DFT results

Within LDA against the same mixture, CaZrTeO6 in #149 (compare: mixture) is found to have an E(compound) − E(competing-phase mixture) in DFT-LDA of 60 meV atom⁻¹.

SrCa2WO6 in #146 (compare: mixture) was studied in LDA against the same mixture, where its E(compound) − E(competing-phase mixture) in DFT-LDA equals 33 meV atom⁻¹.

Within LDA against the same mixture, La2BiAs in #166 (compare: mixture) is found to have an E(compound) − E(competing-phase mixture) in DFT-LDA of 18 meV atom⁻¹.

Within LDA against the same mixture, WMoO6 in Pmc21 (compare: mixture) is found to have an E(compound) − E(competing-phase mixture) in DFT-LDA of 72 meV atom⁻¹.

Hg6B8O15 in #13 (compare: mixture) was studied in LDA against the same mixture, where its E(compound) − E(competing-phase mixture) in DFT-LDA equals 63 meV atom⁻¹.

InHf2NbO8 in #1 (compare: mixture) was studied in LDA against the same mixture, where its E(compound) − E(competing-phase mixture) in DFT-LDA equals 25 meV atom⁻¹.

CsTcH8 in #9 (compare: mixture) was studied in LDA against the same mixture, where its E(compound) − E(competing-phase mixture) in DFT-LDA equals -19 meV atom⁻¹.

Within LDA against the same mixture, KNi2Se2 in #139 (compare: mixture) is found to have an E(compound) − E(competing-phase mixture) in DFT-LDA of 7 meV atom⁻¹.

Li2Fe4S7 in P1 (compare: mixture) was studied in LDA against the same mixture, where its E(compound) − E(competing-phase mixture) in DFT-LDA equals 217 meV atom⁻¹.

Within LDA against the same mixture, Sc3TlB in Pm-3m (compare: mixture) is found to have an E(compound) − E(competing-phase mixture) in DFT-LDA of 114 meV atom⁻¹.

ZnSiO3 in #67 (compare: mixture) was studied in LDA against the same mixture, where its E(compound) − E(competing-phase mixture) in DFT-LDA equals 49 meV atom⁻¹.

Within LDA against the same mixture, Li2BiFe3O8 in P4332 (compare: mixture) is found to have an E(compound) − E(competing-phase mixture) in DFT-LDA of -88 meV atom⁻¹.

Within LDA against the same mixture, SrBe2CrN4 in #159 (compare: mixture) is found to have an E(compound) − E(competing-phase mixture) in DFT-LDA of 37 meV atom⁻¹.

Within LDA against the same mixture, ordered Ge0.5Si0.5O2 in #146 (compare: mixture) is found to have an E(compound) − E(competing-phase mixture) in DFT-LDA of 114 meV atom⁻¹.

V4C2N in #5 (compare: mixture) was studied in LDA against the same mixture, where its E(compound) − E(competing-phase mixture) in DFT-LDA equals 30 meV atom⁻¹.

BaCo12B6 in R-3m (compare: mixture) was studied in LDA against the same mixture, where its E(compound) − E(competing-phase mixture) in DFT-LDA equals -159 meV atom⁻¹.

Within LDA against the same mixture, Li2MnO2 in #164 (compare: mixture) is found to have an E(compound) − E(competing-phase mixture) in DFT-LDA of 229 meV atom⁻¹.

Within LDA against the same mixture, Th5Si3N in #193 (compare: mixture) is found to have an E(compound) − E(competing-phase mixture) in DFT-LDA of 47 meV atom⁻¹.

YPt2Pb in #194 (compare: mixture) was studied in LDA against the same mixture, where its E(compound) − E(competing-phase mixture) in DFT-LDA equals 57 meV atom⁻¹.

Hf9S in #187 (compare: mixture) was studied in LDA against the same mixture, where its E(compound) − E(competing-phase mixture) in DFT-LDA equals 26 meV atom⁻¹.

Be2PdS3 in #131 (compare: mixture) was studied in LDA against the same mixture, where its E(compound) − E(competing-phase mixture) in DFT-LDA equals 31 meV atom⁻¹.

Within LDA against the same mixture, Cu3AsS4 in I-42m (compare: mixture) is found to have an E(compound) − E(competing-phase mixture) in DFT-LDA of 23 meV atom⁻¹.

Within LDA against the same mixture, Fe2TiSi in #225 (compare: mixture) is found to have an E(compound) − E(competing-phase mixture) in DFT-LDA of -216 meV atom⁻¹.

SrInGaO4 in Pnma (compare: mixture) was studied in LDA against the same mixture, where its E(compound) − E(competing-phase mixture) in DFT-LDA equals 24 meV atom⁻¹.

AcAuN in C2/m (compare: mixture) was studied in LDA against the same mixture, where its E(compound) − E(competing-phase mixture) in DFT-LDA equals 122 meV atom⁻¹.

CsLa2CuSe6 in #15 (compare: mixture) was studied in LDA against the same mixture, where its E(compound) − E(competing-phase mixture) in DFT-LDA equals 33 meV atom⁻¹.

Within LDA against the same mixture, HgB2S4 in #82 (compare: mixture) is found to have an E(compound) − E(competing-phase mixture) in DFT-LDA of -43 meV atom⁻¹.

Ru7B3 in P63mc (compare: mixture) was studied in LDA against the same mixture, where its E(compound) − E(competing-phase mixture) in DFT-LDA equals 83 meV atom⁻¹.

K2BaSiO4 in #140 (compare: mixture) was studied in LDA against the same mixture, where its E(compound) − E(competing-phase mixture) in DFT-LDA equals 45 meV atom⁻¹.

Within LDA against the same mixture, NaCu3O4 in #223 (compare: mixture) is found to have an E(compound) − E(competing-phase mixture) in DFT-LDA of -20 meV atom⁻¹.

Within LDA against the same mixture, Mg3B4O9 in #15 (compare: mixture) is found to have an E(compound) − E(competing-phase mixture) in DFT-LDA of 60 meV atom⁻¹.

LiRhSiO4 in #74 (compare: mixture) was studied in LDA against the same mixture, where its E(compound) − E(competing-phase mixture) in DFT-LDA equals -3 meV atom⁻¹.